a-Al2O3 (7.2 OH/nm²), reaction O-H* + MoO2Cl2 → O-MoO2Cl* + HCl at a full inhibitor layer of 1-octanethiol (bound by OctSH + OH* → C8H17S* + H2O; 4.5 per nm²), 1.11 nm² surface unit cell by HSE06-D3(BJ)//r2SCAN+rVV10 (remark: not checked against measurements; one patch of a glass that a learned potential made; the separated products may be too high; the slab has a lower form) => reaction energy from the separated reactants to the separated products 0.59 eV
H-passivated Si(100)-2×1 with each dimer atom bonded to one H, reaction Hf(MeCp)2Me(OMe) → Hf(MeCp)2(OMe)* + Me* (opening one of the surface's Si-Si bonds; Hf(MeCp)2Me(OMe) = methoxo(methyl)bis(methylcyclopentadienyl)hafnium), 1.18 nm² surface unit cell by ωB97M-V//r2SCAN+rVV10 (remark: not checked against measurements) => ΔE_rxn (separated reactants → adsorbed products) -0.88 eV